Calculated properties

- MoMn2Si [Fm-3m]: PET-OMAD-S (machine-learned potential) V/N 12 Å^3/atom
- CuNa2RbO2 [No. 58]: LDA+U CBM effective mass 0.71 mₑ
- WZrSi [No. 46]: DFT (PBEsol) bulk modulus B_0 200 GPa
- PdNO2F6 [Cmmm], at 1.5 GPa: DFT (PBEsol) DOS within ~0.2 eV of E_F 0.616 states/eV per atom, spin polarization near the Fermi level -58.30 %, maximum site-projected spin moment 0.348 Bohr magnetons
- HgLiSBr [No. 156]: DFT (PBEsol) elastic-constant Debye temperature T_D 160.9 K
- AuCaP [No. 194]: DFT (PBEsol) softest optical mode frequency at q = 0 (negative if unstable) 59.39 cm-1
- TlMgAsCl6 [No. 149]: DFT (LDA) CBM effective mass 1.40 mₑ
- HgCuAgSiS4 [No. 82]: MS1 (remark: doubtful: it includes the strain energy of another functional's geometry) ΔE_f -0.3 eV per atom
- BeCaAsH [No. 156], cell parameters taken from SrBeAsH: hybrid DFT (HSE06) calculated smallest direct gap 3.124 eV
- Sn2Ge4Si3C3 [P1]: DFT (r2SCAN) mean Sn NN distance 2.267 angstrom
- SnCu4Te4 [No. 121]: PET-OMAD-S (machine-learned potential) ΔE_f 0.1 eV per atom
- SnPb3Se4 [No. 123]: GFN1-xTB (tight binding) V/N 25 Å^3/atom
- Zn2AuMg [No. 123]: LDA+SOC DOS within ~0.2 eV of E_F 0.276 states/eV per atom, mean Fermi speed 11.72 10⁵ m/s
- Bi2Sb2S2TeSe3 [Cm]: rVV10 bulk modulus B_0 34 GPa
- MgAg2GeS2Te2 [No. 42]: DFT (r2SCAN) volumetric mass density 4.898 g/cc, average nearest-neighbor distance 2.450 angstrom, unit cell dimension a 8.221 angstrom, length of lattice vector b 8.636 angstrom, c-axis length 12.07 angstrom, average nearest-neighbor distance at the 4-coordinate Mg site 2.671 angstrom
- InNaGeO4 [No. 82]: DFT (r2SCAN) (remark: doubtful) orientationally averaged effective hole mass (harmonic average) 6.026 mₑ